DFT results

With HSE06 on r2SCAN geometries, we obtain for a Zn atom (bonded to 4 O; 3.73 Å from the defect) at an O vacancy holding two H (charge 0; as two H on metals; the missing O was bonded to 2 Ga and 1 Zn; nearest metals Zn at 1.8 Å, Ga at 2.0 Å, Ga at 2.2 Å, In at 3.6 Å and Zn at 3.7 Å) in amorphous InGaZnO4 generated with a cooling rate of 270 K/ps (remark: such values missed their lab check; a learned potential made the glass; includes a lasting rearrangement of the glass) a quadrupole coupling C_Q of ⁶⁷Zn of 28.7 MHz.